{"compound": "Zr2OsCu", "space_group": "No. 123", "system": "neutral missing osmium atom (v_Os), 32-atom cell, chemical potentials of the pure elements", "method": "PET-MAD-S 1.6 (machine-learned potential)", "E_f [eV]": 1.6}